DFT results

Calculations on SnGeSi4N8 [I-4] with PBEsol (remark: doubtful: two programs disagree under PBEsol) yield an enthalpy of formation of -0.68 eV atom⁻¹.